{"formula": "interstitial As at the Σ5 (001) twist grain boundary in diamond-cubic Si", "case": "charge 0, one solute atom per 1.48 nm²", "xc": "DFT-PBEsol", "remark": "not checked against measurements", "segregation energy from an interstitial site in bulk Si (negative if bound) (most stable site) [eV]": -1.75}